First-principles data

Task: estimate the HSE06 on r2SCAN+rVV10 geometries result for Hf0.25Zr0.75O2:Y (6.25 cat%) in the monoclinic P21/c phase with compensating V_O on 1.56% of sites (stress-free, Zr23Hf7Y2O63 SQS supercell, one configuration) (remark: not checked against measurements).
Answer: computed energy band gap (counting any defect levels) 5.18 eV

Q: What does HSE06 on r2SCAN+rVV10 geometries give for polar orthorhombic (Pca21) ZrO2 with Mg on 6.25% of the cation sites and compensating vacancies on 3.12% of the O sites ((111) film at 0% biaxial strain, one quasi-random Zr30Mg2O62 cell, lowest unconstrained path found for polarization reversal in 32 formula units)?
A: The computed energy band gap (at the transition state) is 5.46 eV.

Q: What does HSE06 on r2SCAN+rVV10 geometries give for TaOFCl monolayer, NbOI2 structure type, alternately Cl- and F-bridged, dimerized across Cl (energy-minimized from a polar starting model) (remark: not checked against measurements; it has no polar well)?
A: The computed energy band gap is 1.79 eV.

Task: estimate the HSE06 on r2SCAN+rVV10 geometries result for layered hexagonal (held flat) AlN with Hf on 2.08% of the cation sites and C on 2.08% of the anion sites (stress-free, one quasi-random Al47HfCN47 cell) (remark: this method missed its lab check).
Answer: computed energy band gap (counting any defect levels) 4.58 eV

Task: estimate the HSE06 on r2SCAN+rVV10 geometries result for non-polar orthorhombic (Pbcn) HfO2 with Al on 6.25% of the cation sites and Nb on 6.25% of the cation sites (clamped to the polar phase's (001) plane at -2% biaxial strain, in its own lowest orientation, one quasi-random Hf28Al2Nb2O64 cell) (remark: not checked against measurements).
Answer: computed energy band gap (counting any defect levels) 5.05 eV

Task: estimate the HSE06 on r2SCAN+rVV10 geometries result for the polar Pca2₁ phase of Hf0.5Zr0.5O2 with 12.5 cat.% Ti (-2% biaxially strained (001) film, disorder represented by a single Hf14Zr14Ti4O64 SQS, concerted polarization flip via Pbcm as the oxygens pass between cations from one side of their plane to the other).
Answer: computed energy band gap (at the transition state) 4.68 eV

Q: What does HSE06 on r2SCAN+rVV10 geometries give for antipolar orthorhombic (Pbca) Hf0.5Zr0.5O2 doped with 6.25 cat.% Mg, charge-compensated by oxygen vacancies on 3.12% of the O sites (in-plane lattice fixed to the polar phase's (111) plane at -2% biaxial strain, most stable orientation of this phase, one Hf15Zr15Mg2O62 special quasirandom structure) (remark: not checked against measurements)?
A: The computed energy band gap (counting any defect levels) is 5.29 eV.

Q: What does HSE06 on r2SCAN+rVV10 geometries give for polar orthorhombic (Pca21) ZrO2 ((101) orientation, -1% biaxial strain, uniform P reversal, +P → tetragonal → -P)?
A: The computed energy band gap (at the transition state) is 5.92 eV.

Task: estimate the DD-PBE0 on r2SCAN+rVV10 geometries result for Ba5Zr4O13 [Ccce] (remark: its symmetry isn't settled).
Answer: computed energy band gap 5.09 eV

Q: What does r2SCAN+rVV10 give for monoclinic (P21/c) Hf0.5Zr0.5O2 with Al on 6.25% of cation sites and H on 3.12% of anion sites (stress-free, Hf15Zr15Al2O62H2 SQS supercell, one configuration) (remark: not checked against measurements)?
A: The computed energy band gap (counting any defect levels) is 4.12 eV.

Q: What does HSE06 on r2SCAN+rVV10 geometries give for Al0.75Sc0.25N, layered hexagonal, buckling suppressed by constraint, Si dopant on 6.25% and compensating V_cation on 2.08% of cation sites (in-plane cell vectors of the wurtzite phase's (0001) plane scaled by -3% biaxial strain, one special quasi-random Al32Sc12Si3N48 cell) (remark: this method missed its lab check)?
A: The computed energy band gap (counting any defect levels) is 3.29 eV.

Task: estimate the HSE06 on r2SCAN+rVV10 geometries result for wurtzite GaN with 4.17% Li and 8.33% Hf on the cation sublattice (stress-free, Ga42Hf4Li2N48 SQS supercell, one configuration) (remark: this method missed its lab check).
Answer: computed energy band gap (counting any defect levels) 2.78 eV

Task: estimate the HSE06 on r2SCAN+rVV10 geometries result for Hf0.5Zr0.5O2:Tb (18.8 cat%) in the monoclinic P21/c phase with compensating V_O on 4.69% of sites (stress-free, Hf13Zr13Tb6O61 SQS supercell, one configuration) (remark: not checked against measurements; 4f levels left out).
Answer: computed energy band gap (counting any defect levels) 5.25 eV

Task: estimate the LDA result for the AbC AbC-stacked PtSSe/ZrS2 heterobilayer with PtSSe on top, ordered Se-Pt-S from the bottom (stacking sequence read from the bottom up, capital letters denote anions, lattice-matched by strain) (remark: not checked against measurements).
Answer: computed energy band gap 0.30 eV

Task: estimate the r2SCAN result for wz-ZnS with a cation-site Mg concentration of 16.7% (stress-free, Zn40Mg8S48 SQS supercell, one configuration) (remark: the same calculation in HSE06 missed its lab check).
Answer: computed energy band gap (counting any defect levels) 2.95 eV

Task: estimate the HSE06 on r2SCAN+rVV10 geometries result for wurtzite AlN with 6.25% Mg and 2.08% W on the cation sublattice (0 GPa, one Al44Mg3WN48 quasirandom supercell, spatially uniform +P to −P switching through P6_3/mmc).
Answer: computed energy band gap (at the transition state) 2.04 eV

Q: What does HSE06 on r2SCAN+rVV10 geometries give for Ca,W-codoped polar orthorhombic Hf0.5Zr0.5O2 (Pca2₁) with 3.12% Ca and 3.12% W on the cation sites (fully relaxed at zero stress, one Hf15Zr15CaWO64 special quasirandom structure, uniform switching path that exchanges the polar and spacer layers)?
A: The computed energy band gap (at the transition state) is 4.20 eV.

Q: What does HSE06 on r2SCAN+rVV10 geometries give for the polar Pca2₁ phase of Hf0.75Zr0.25O2 with 3.12 cat.% Ge (zero stress, single Hf23Zr8GeO64 SQS, homogeneous polarization switching via the tetragonal phase)?
A: The computed energy band gap (at the transition state) is 6.01 eV.

Q: What does HSE06 on r2SCAN+rVV10 geometries give for monoclinic (P21/c) ZrO2 with Ge on 6.25% of the cation sites and Sn on 6.25% of the cation sites (stress-free, one quasi-random Zr28Ge2Sn2O64 cell) (remark: not checked against measurements)?
A: The computed energy band gap (counting any defect levels) is 5.19 eV.

Task: estimate the HSE06 on r2SCAN+rVV10 geometries result for polar orthorhombic (Pca21) ZrO2 with Zn on 3.12% of the cation sites and compensating vacancies on 1.56% of the O sites ((111) film at 0% biaxial strain, one quasi-random Zr31ZnO63 cell, uniform polarization reversal through the tetragonal structure).
Answer: computed energy band gap (at the transition state) 5.33 eV

Q: What does HSE06 on r2SCAN+rVV10 geometries give for the polar Pca2₁ phase of Hf0.5Zr0.5O2 with 12.5 cat.% Sc and compensating vacancies on 3.12% of O sites (in-plane lattice fixed to the polar phase's (001) plane at +2% biaxial strain, most stable orientation of this phase, one Hf14Zr14Sc4O62 special quasirandom structure) (remark: not checked against measurements)?
A: The computed energy band gap (counting any defect levels) is 5.18 eV.

Q: What does HSE06 give for tetragonal (P42/nmc) HfO2 with Sc on 9.38% of the cation sites and V on 9.38% of the cation sites (stress-free, one quasi-random Hf26Sc3V3O64 cell) (remark: not checked against measurements; the tetragonal cell is distorted, and is tetragonal only on average)?
A: The computed energy band gap (counting any defect levels) is 3.79 eV.

Q: What does HSE06 give for orthorhombic Pca2_1 HfO2 with Al and Sc on 3.12% and 3.12% of the cation sites and compensating V_O on 1.56% of the O sites (stress-free, Hf30AlScO63 SQS supercell, one configuration) (remark: not checked against measurements)?
A: The computed energy band gap (counting any defect levels) is 5.42 eV.

Task: estimate the HSE06 on r2SCAN+rVV10 geometries result for perovskite SrZrO3 with 1 Sc for Zr and 1 interstitial H in 8 formula units (lowest arrangement found, stress-free, space group P1) (remark: not checked against measurements).
Answer: computed energy band gap 5.32 eV